DFT results

the first transition state in the aqueous cleavage of the Ge-Ge bond of Ge(OH)2F-GeH3 (a cluster model of germanium) by OH⁻, 3 further explicit waters, etchant at 1 mol/L, associative path; at this point: Ge-O forms and 2 H transfers by ωB97M-V/SMD//B3LYP-D4 → Ge-Ge Wiberg bond order (bond to the leaving group) 0.90, IAO charge on the central Ge atom 1.37 e, IAO-derived partial atomic charge on the Ge being displaced 0.26 e, forming-bond Ge–O Wiberg index 0.28
Ge(OGeH3)2(GeH3)-GeH3 in an aqueous medium, starting structure, before any attack on the bond at the dash by ωB97M-V/SMD//B3LYP-D4 → Ge-Ge Wiberg bond order (bond to the leaving group) 0.93, IAO charge on the central Ge atom 0.91 e, IAO-derived partial atomic charge on the Ge being displaced 0.26 e, highest occupied orbital eigenvalue εH -8.860 eV, lowest unoccupied MO energy (orbital may be spatially diffuse) 0.987 eV